Within HSE06, Ca$_{3}$Al$_{3}$SbSi$_{2}$O$_{14}$ (space group P321, trigonal) is found to have an enthalpy of formation of -2.93 eV per atom.
Within an optimally tuned hybrid with spin-orbit coupling, Ag$_{2}$HgSiSe$_{3}$S (space group Cm, monoclinic) is found to have a calculated energy gap of 1.37 eV.
Within r2SCAN+rVV10, a (100) slab of Cu$_{2}$InAlSeS$_{3}$ (space group P1, triclinic) is found to have a surface energy γ of 0.65 J m⁻².
Within r2SCAN, Rb2MgMoO2(PO4)2 (space group P1) is found to have a theoretical density of 3.66 g/cm^3, a signed distance to the hull of all other phases (positive above) of 0 meV per atom and an atomisation energy per atom of 5.25 eV per atom.
Nb$_{3}$Te$_{4}$ (space group P6$_{3}$/m, hexagonal) was studied in r2SCAN, where its enthalpy of formation equals -0.56 eV per atom.
Ag$_{2}$SiP$_{2}$ (space group I$\bar{4}$2d, tetragonal) was studied in an optimally tuned hybrid (PBE-based, with a spin-orbit correction), where its calculated difference between the minimum direct gap and the fundamental gap with the optimally tuned hybrid functional equals 0.02 eV.
Mg$_{3}$ZnSe$_{4}$ (space group Pmn2$_{1}$, orthorhombic) was studied in r2SCAN+rVV10, where its net magnetization equals 0.00 Bohr magnetons per atom.
Cd as a dilute alloying solute in La$_{3}$Ir$_{2}$ (space group R$\bar{3}$, rhombohedral) was studied in PBEsol, where its dilute heat of solution of Cd equals -0.43 eV, its enthalpy of solution of Cd at saturation equals -0.10 eV, its change in supercell volume due to one Cd atom equals -1.3 Å^3 and its binding energy E$_{b}$ of the Cd–vacancy pair equals 0.13 eV.
The (101) surface of LuCoSn (space group Pnma) was studied in r2SCAN (remark: on (101), with the saddle 0.51 eV below the gas), where its dissociative adsorption barrier of gas-phase NH$_{3}$ (r2SCAN) equals 0.00 eV.
Within r2SCAN, AuHf7O16 (space group P1) is found to have a site magnetic moment (max.) of 0.96 Bohr magnetons and a spontaneous magnetization of 0.13 T.
Within r2SCAN, Pd$_{8}$Te (space group I4/mmm, tetragonal) is found to have a shear modulus of elasticity of 30 GPa and a tensile modulus of 84 GPa.
Within the study of a defect (r2SCAN, against HSE06's band edges), the point defect F$_{i}$ in Mg$_{2}$SnGeN$_{4}$ (space group Pmn2$_{1}$, orthorhombic) is found to have an E$_{form}$ (mid-gap Fermi level, growth conditions favoring the defect) of 3.52 eV and an interstitial E$_{f}$ at E$_{F}$ = E$_{g}$/2 (elemental chemical potential) of -1.63 eV.